Simulation summary

| Crystal | Space group | System | Method | Density of states within about 0.4 eV of the Fermi level [states/eV per atom] |
|---|---|---|---|---|
| tetragonal Ni3CoSi8 | P4/mmm, No. 123 | Mn_Ni (site 2 of 2), 1-in-12 replacement | DFT (LDA) | 0.185 |
| infinite-layer CuCaO2 | - | - | DFT-PBEsol | 0.173 |